Computed values

compound & space group & system & functional & remark & result \\
\hline
LaAu & Cmcm & (010) surface, 11.4 Å film & DFT-r2SCAN & - & N(E) within ~0.2 eV of EF 0.908 states/eV per atom \\
Nb2Mn & - & (0001) film, ~11 Å slab cut parallel to the {111} planes of the cubic parent structure & DFT-PBE & - & N(E) within ~0.2 eV of EF 1.024 states/eV per atom \\
ordered FeS0.5Se0.5 & P4mm & sheet, 5-layer slab & PBE+D3(BJ) & doubtful & N(E) within ~0.2 eV of EF 0.620 states/eV per atom \\
(10-10) hexagonal close-packed Ir surface & - & film thickness 11.8 Å & WC & - & N(E) within ~0.2 eV of EF 1.388 states/eV per atom \\
(0 0 1) AuCu5 surface & P2/m & film thickness 19.3 Å & DFT-PBE & - & N(E) within ~0.2 eV of EF 0.286 states/eV per atom \\
MoGeSi & I4mm & - & optB88-vdW & - & N(E) within ~0.2 eV of EF 0.138 states/eV per atom \\
TiZr2N3 & P-3m1 & (10-10) surface, 11.0 Å film & DFT-PBE & - & N(E) within ~0.2 eV of EF 0.388 states/eV per atom \\
(10-10) ThRhGa surface & P-62m & film thickness 18.4 Å & DFT-PBEsol & - & N(E) within ~0.2 eV of EF 0.686 states/eV per atom \\
MoReS4 & Pm & sheet, 1 monolayer & r2SCAN+SOC & - & N(E) within ~0.2 eV of EF 0.469 states/eV per atom \\
(1 0 0) WCrSi4 surface & C2/m & film thickness 3.8 Å & DFT-PBEsol & doubtful & N(E) within ~0.2 eV of EF 1.319 states/eV per atom \\
rhombohedral Bi & R-3m & (0001) surface, 7.7 Å film & DFT (LDA) & doubtful: the k-mesh, or the interpolation on it, may be too coarse & N(E) within ~0.2 eV of EF 0.125 states/eV per atom \\
BaNa9 & P-6m2 & - & WC & - & N(E) within ~0.2 eV of EF 0.582 states/eV per atom \\
CdI2-type PtSe2 & - & - & vdW-DF-C09 & - & N(E) within ~0.2 eV of EF 0.226 states/eV per atom; Fermi velocity averaged over the Fermi surface 4.069 10⁵ m/s \\
(1 1 0) FeCo2Ni surface & P4/mmm & film thickness 5.2 Å & DFT (LDA) & - & N(E) within ~0.2 eV of EF 1.438 states/eV per atom; spin polarization near EF -76.26 %; largest local spin magnetic moment μ_spin 2.891 Bohr magnetons \\
(0 0 1) MnP-type PtSi surface & - & film thickness 11.8 Å & DFT-PBE & - & N(E) within ~0.2 eV of EF 0.288 states/eV per atom \\
PtSn2 & - & (111) film, thickness ~11 Å, Ru replacing the outermost Sn atoms & DFT-PBEsol & - & N(E) within ~0.2 eV of EF 0.914 states/eV per atom; spin polarization near EF -32.27 %; largest local spin magnetic moment μ_spin 0.719 Bohr magnetons \\
(11-20) BeZrB surface & P-6m2 & film thickness 6.8 Å & DFT (LDA) & - & N(E) within ~0.2 eV of EF 0.611 states/eV per atom \\
(11-20) Li3InGa surface & R3m & film thickness 9.2 Å & DFT-PBEsol & doubtful & N(E) within ~0.2 eV of EF 0.305 states/eV per atom \\
BeGePAs & R3m & - & DFT-PBE & - & N(E) within ~0.2 eV of EF 0.082 states/eV per atom \\
Ag & - & (111) film, about 10 Å thick & DFT-r2SCAN & - & N(E) within ~0.2 eV of EF 0.286 states/eV per atom \\
AuAl & - & (001) film, thickness ~12 Å, Sn replacing the outermost Al atoms & WC & - & N(E) within ~0.2 eV of EF 0.374 states/eV per atom \\
(1 1 0) NaTl-type LiAl surface & - & film thickness 4.5 Å & DFT-r2SCAN & - & N(E) within ~0.2 eV of EF 0.310 states/eV per atom \\
(11-20) TiNbAlC surface & P-6m2 & film thickness 6.2 Å & DFT-r2SCAN & - & N(E) within ~0.2 eV of EF 0.614 states/eV per atom \\
HfTi2N3 & P-3m1 & - & r2SCAN+SOC & - & N(E) within ~0.2 eV of EF 0.344 states/eV per atom \\
(10-10) VMoO2 surface & P-3m1 & film thickness 4.7 Å & DFT-PBEsol & doubtful: the cells may differ in a second way, such as a distortion that only some of them made, so their differences needn't come from the stated change & N(E) within ~0.2 eV of EF 0.416 states/eV per atom \\
(0 1 0) Ru2CoNi3Al6 surface & Cmmm & film thickness 12.5 Å & DFT-PBE & - & N(E) within ~0.2 eV of EF 0.449 states/eV per atom \\
HfSeTe & P3m1 & sheet, 2 layers & DFT-r2SCAN & - & N(E) within ~0.2 eV of EF 0.137 states/eV per atom \\
(11-20) CrNbC2 surface & P-6m2 & film thickness 8.7 Å & DFT-PBEsol & doubtful & N(E) within ~0.2 eV of EF 0.752 states/eV per atom \\
NiCu5 & C2/m & - & DFT-PBEsol & - & N(E) within ~0.2 eV of EF 0.445 states/eV per atom \\
(0001) lonsdaleite-type Sn surface & - & H-terminated 18.9 Å slab & DFT-PBEsol & doubtful & N(E) within ~0.2 eV of EF 0.026 states/eV per atom \\
PtPdSi & I-4m2 & - & DFT (LDA) & - & N(E) within ~0.2 eV of EF 0.457 states/eV per atom; Fermi velocity averaged over the Fermi surface 6.502 10⁵ m/s \\
AuCdSn2 & P-3m1 & (10-10) surface, 7.8 Å film & DFT-PBEsol & - & N(E) within ~0.2 eV of EF 0.384 states/eV per atom \\